Computed values

crystal  symmetry  case  functional  remark  typical distance from B to the nearest B [Å]  typical distance from B to the nearest Cu [Å]  typical distance from B to the nearest Al [Å]  typical distance from Cu to the nearest Cu [Å]  typical distance from Cu to the nearest Al [Å]  typical distance from Al to the nearest Al [Å]
tetragonal Al2Cu  I4/mcm  randomly distributed B interstitials, c = 11.9/100 per lattice site  GGA-PBEsol  the interstitials may not be on their most stable site  3.44  2.18  2.10  2.43  2.48  2.73